According to DFT (PBEsol), SrPt3Zn2 (space group P6/mmm) has a mean atomic volume of 17.8 Å³/atom.
At the DFT (PBEsol) level, ordered Cd0.2Zn0.8O (space group R3m) (+2% biaxial strain in the (0001) plane) shows a strain energy per atom of 6.090 meV atom⁻¹ and a mean in-plane stress (negative in compression) of 3.856 GPa.
At the DFT (PBEsol) level, AgGaO2 (space group C2/m) shows a Hill-averaged shear modulus G_H of 48.90 GPa, a VRH Young's modulus of 132.8 GPa, a maximum phonon frequency at Γ (simulation cell) of 652.6 cm^-1, a Poisson's ratio (Voigt–Reuss–Hill average) of 0.358, a polycrystalline longitudinal sound velocity of 5.505 km s⁻¹ and a v_t (polycrystal) of 2.589 km s⁻¹.
According to HISS+SOC, BaCaNi2Si2 (space group P4mm) has a calculated E_gap of 0.00 eV.